C6H4PbS2 (P21/c) was studied in r2SCAN+rVV10, where its electrons per atom (filled shells, Pb 6s) equals 2.0, its band centre from the valence band top (filled shells, Pb 6s) equals -7.34 eV, its electrons per atom (filled shells, Pb 6p) equals 1.5, its electrons per atom (filled shells, C 2p) equals 3.1, its electrons per atom (filled shells, H 1s) equals 0.7 and its band centre from the valence band top (filled shells, H 1s) equals -6.57 eV. Within r²SCAN, MgPtAu2 (I-4m2) is found to have an electrons per atom (filled shells, Pt 5d) of 9.3, a band centre from the Fermi level (filled shells, Pt 5d) of -2.70 eV, an electrons per atom (filled shells, Au 5d) of 9.8 and a band centre from the Fermi level (filled shells, Au 5d) of -4.68 eV. Within r²SCAN, URu2Zn20 (Fd-3m) is found to have an electrons per atom (filled shells, U 6d) of 4.6, a band centre from the Fermi level (filled shells, U 6d) of -2.13 eV, an electrons per atom (filled shells, U 5f) of 2.9, a band centre from the Fermi level (filled shells, U 5f) of -0.50 eV, an electrons per atom (filled shells, Ru 4d) of 8.1 and a band centre from the Fermi level (filled shells, Ru 4d) of -2.27 eV. Within r²SCAN, BaMgZn2 (Pnma) is found to have an electrons per atom (filled shells, Ba 5p) of 6.0, a band centre from the Fermi level (filled shells, Ba 5p) of -14.11 eV, an electrons per atom (filled shells, Zn 3d) of 10 and a band centre from the Fermi level (filled shells, Zn 3d) of -7.44 eV. Within r²SCAN, LaHfPd2 (P4/mmm) is found to have an electrons per atom (filled shells, Pd 4d) of 9.2 and a band centre from the Fermi level (filled shells, Pd 4d) of -3.64 eV. Sr2Ni3IrGe4 (P-4m2) was studied in r²SCAN, where its electrons per atom (filled shells, Ge 4p) equals 3.1 and its band centre from the Fermi level (filled shells, Ge 4p) equals -3.29 eV. Within r2SCAN+rVV10, Rb2Y2NpS6 (C2/m) is found to have an electrons per atom (filled shells, S 3p) of 4.8 and a band centre from the valence band top (filled shells, S 3p) of -1.83 eV. Y2CoGe3 (Pmm2) was studied in r²SCAN, where its electrons per atom (filled shells, Ge 4p) equals 3.0 and its band centre from the Fermi level (filled shells, Ge 4p) equals -3.37 eV. Cu3Au3Ga (P63/m) was studied in r²SCAN, where its electrons per atom (filled shells, Cu 3d) equals 9.8, its band centre from the Fermi level (filled shells, Cu 3d) equals -2.86 eV, its electrons per atom (filled shells, Au 5d) equals 9.7, its band centre from the Fermi level (filled shells, Au 5d) equals -4.91 eV, its electrons per atom (filled shells, Ga 4s) equals 1.4 and its band centre from the Fermi level (filled shells, Ga 4s) equals -7.10 eV. La4Ga3 (R-3) was studied in r²SCAN, where its electrons per atom (filled shells, Ga 4p) equals 2.0 and its band centre from the Fermi level (filled shells, Ga 4p) equals -1.28 eV. C16H11N3O2 (P-1) was studied in r2SCAN+rVV10, where its electrons per atom (filled shells, C 2p) equals 2.7, its band centre from the valence band top (filled shells, C 2p) equals -5.25 eV, its electrons per atom (filled shells, H 1s) equals 0.7, its band centre from the valence band top (filled shells, H 1s) equals -6.22 eV, its electrons per atom (filled shells, O 2p) equals 4.5 and its band centre from the valence band top (filled shells, O 2p) equals -4.67 eV. Within r²SCAN, PdPt7Cu4 (P-3m1) is found to have an electrons per atom (filled shells, Pd 4d) of 9.2, a band centre from the Fermi level (filled shells, Pd 4d) of -2.60 eV, an electrons per atom (filled shells, Pt 5d) of 9.0, a band centre from the Fermi level (filled shells, Pt 5d) of -3.32 eV, an electrons per atom (filled shells, Cu 3d) of 9.8 and a band centre from the Fermi level (filled shells, Cu 3d) of -2.29 eV. Within r²SCAN, Mn2Fe3Al3 (Immm) is found to have an electrons per atom (filled shells, Mn 3d) of 5.7, a band centre from the Fermi level (filled shells, Mn 3d) of -2.68 eV, an electrons per atom (filled shells, Fe 3d) of 6.8, a band centre from the Fermi level (filled shells, Fe 3d) of -2.57 eV, an electrons per atom (filled shells, Al 3p) of 2.6 and a band centre from the Fermi level (filled shells, Al 3p) of -3.82 eV. Within r²SCAN, Co5ZnGe3 (P63/mcm) is found to have an electrons per atom (filled shells, Ge 4p) of 3.2 and a band centre from the Fermi level (filled shells, Ge 4p) of -4.77 eV. Within r2SCAN+rVV10, K4PI (Pnma) is found to have an electrons per atom (filled shells, K 3p) of 6.0, a band centre from the valence band top (filled shells, K 3p) of -15.03 eV, an electrons per atom (filled shells, P 3p) of 4.8, a band centre from the valence band top (filled shells, P 3p) of -0.41 eV, an electrons per atom (filled shells, I 5p) of 5.7 and a band centre from the valence band top (filled shells, I 5p) of -4.32 eV. Within r²SCAN, La3ThPa2N6 (C2/m) is found to have an electrons per atom (filled shells, N 2p) of 3.8 and a band centre from the Fermi level (filled shells, N 2p) of -3.47 eV. Within r2SCAN+rVV10, SrCaZnBi2 (Cmc21) is found to have an electrons per atom (filled shells, Zn 3d) of 10, a band centre from the valence band top (filled shells, Zn 3d) of -7.64 eV, an electrons per atom (filled shells, Bi 6s) of 1.8, a band centre from the valence band top (filled shells, Bi 6s) of -10.96 eV, an electrons per atom (filled shells, Bi 6p) of 4.8 and a band centre from the valence band top (filled shells, Bi 6p) of -2.21 eV. Ca3Co(CN)3 (P63/m) was studied in r²SCAN, where its electrons per atom (filled shells, Co 3d) equals 7.9, its band centre from the valence band top (filled shells, Co 3d) equals -1.99 eV, its electrons per atom (filled shells, C 2p) equals 2.9, its band centre from the valence band top (filled shells, C 2p) equals -5.53 eV, its electrons per atom (filled shells, N 2p) equals 4.1 and its band centre from the valence band top (filled shells, N 2p) equals -5.11 eV. C10H9Cl2NO3 (P-1) was studied in r2SCAN+rVV10, where its electrons per atom (filled shells, C 2p) equals 2.7, its band centre from the valence band top (filled shells, C 2p) equals -4.99 eV, its electrons per atom (filled shells, H 1s) equals 0.7, its band centre from the valence band top (filled shells, H 1s) equals -5.55 eV, its electrons per atom (filled shells, O 2p) equals 4.3 and its band centre from the valence band top (filled shells, O 2p) equals -3.99 eV. AgTeF5 (C2/c) was studied in r²SCAN, where its electrons per atom (filled shells, F 2p) equals 5.5 and its band centre from the valence band top (filled shells, F 2p) equals -4.80 eV. Au6Zn2In (C2/m) was studied in r²SCAN, where its electrons per atom (filled shells, In 5p) equals 2.4 and its band centre from the Fermi level (filled shells, In 5p) equals -3.62 eV. NaFe2(HPO4)(PO4) (P-1) was studied in r2SCAN+U, where its electrons per atom (filled shells, Fe 3d) equals 6.2, its band centre from the valence band top (filled shells, Fe 3d) equals -3.35 eV, its electrons per atom (filled shells, H 1s) equals 0.4, its band centre from the valence band top (filled shells, H 1s) equals -9.45 eV, its electrons per atom (filled shells, P 3p) equals 1.1 and its band centre from the valence band top (filled shells, P 3p) equals -6.84 eV. Pu3ICl7 (P3m1) was studied in r2SCAN+rVV10, where its electrons per atom (filled shells, Pu 6d) equals 1.5, its electrons per atom (filled shells, Pu 5f) equals 5.5, its band centre from the Fermi level (filled shells, Pu 5f) equals -1.10 eV, its electrons per atom (filled shells, I 5p) equals 5.1, its band centre from the Fermi level (filled shells, I 5p) equals -4.07 eV and its electrons per atom (filled shells, Cl 3p) equals 5.3. UOsGa5 (P4/mmm) was studied in r²SCAN, where its electrons per atom (filled shells, U 6d) equals 3.1, its band centre from the Fermi level (filled shells, U 6d) equals -3.21 eV, its electrons per atom (filled shells, U 5f) equals 3.0, its band centre from the Fermi level (filled shells, U 5f) equals -0.63 eV, its electrons per atom (filled shells, Os 5d) equals 7.1 and its band centre from the Fermi level (filled shells, Os 5d) equals -2.50 eV.